First-principles data

Calculations on Cd2 Hg1 Mg1 S4 (space group I-42m, no. 121) with r2SCAN+rVV10 yield a per-atom electron population of the occupied Hg(5d) states of 10, an occupied Hg 5d band center relative to the valence band maximum of -5.92 eV, a per-atom electron population of the occupied Cd(4d) states of 10, an occupied Cd 4d band center relative to the valence band maximum of -7.49 eV, a per-atom electron population of the occupied S(3p) states of 5.2 and an occupied S 3p band center relative to the valence band maximum of -1.98 eV. With DFT-r2SCAN, we obtain for As2 Co1 Mn2 Rh1 (space group Pm, no. 6) a per-atom electron population of the occupied Mn(3d) states of 5.6, an occupied Mn 3d band centre relative to EF of -3.32 eV, a per-atom electron population of the occupied Co(3d) states of 8.0, an occupied Co 3d band centre relative to EF of -1.96 eV, a per-atom electron population of the occupied Rh(4d) states of 8.4 and an occupied Rh 4d band centre relative to EF of -3.08 eV. With r2SCAN+rVV10, we obtain for Ba1 Zn1 (space group R-3m, no. 166) a per-atom electron population of the occupied Ba(5p) states of 6.0, an occupied Ba 5p band centre relative to EF of -14.47 eV, a per-atom electron population of the occupied Zn(3d) states of 10 and an occupied Zn 3d band centre relative to EF of -7.42 eV. Calculations on Al1 Li1 Pt2 (space group I4/mmm, no. 139) with DFT-r2SCAN yield a per-atom electron population of the occupied Pt(5d) states of 9.1, an occupied Pt 5d band centre relative to EF of -3.74 eV, a per-atom electron population of the occupied Al(3p) states of 2.3 and an occupied Al 3p band centre relative to EF of -4.34 eV. With DFT-r2SCAN, we obtain for Tm1 Zn2 (space group Imma, no. 74) a per-atom electron population of the occupied Tm(5d) states of 2.7, an occupied Tm 5d band centre relative to EF of -2.06 eV, a per-atom electron population of the occupied Zn(3d) states of 9.9 and an occupied Zn 3d band centre relative to EF of -7.31 eV. Calculations on Cl2 Cu2 Hg1 I2 (space group P2, no. 3) with r2SCAN+rVV10 yield a per-atom electron population of the occupied Cu(3d) states of 9.8, an occupied Cu 3d band center relative to the valence band maximum of -1.15 eV, a per-atom electron population of the occupied Hg(5d) states of 10, an occupied Hg 5d band center relative to the valence band maximum of -7.30 eV, a per-atom electron population of the occupied I(5p) states of 5.4 and an occupied I 5p band center relative to the valence band maximum of -3.31 eV. Calculations on C4 Sb1 Ti6 (space group Cmcm, no. 63) with DFT-r2SCAN yield a per-atom electron population of the occupied Ti(3d) states of 2.8, an occupied Ti 3d band centre relative to EF of -2.74 eV, a per-atom electron population of the occupied C(2p) states of 3.4, an occupied C 2p band centre relative to EF of -3.36 eV, a per-atom electron population of the occupied Sb(5s) states of 1.5 and an occupied Sb 5s band centre relative to EF of -10.70 eV. Calculations on Bi2 Mn1 Ti4 (space group I4/mcm, no. 140) with DFT-r2SCAN yield a per-atom electron population of the occupied Bi(6p) states of 3.8 and an occupied Bi 6p band centre relative to EF of -3.09 eV.